DFT results

crystal & space group & theory & formation energy from the elements [eV per atom] \\
\hline
Hf2CsN3 & P-3m1 & DFT (PBEsol) & -1.45 \\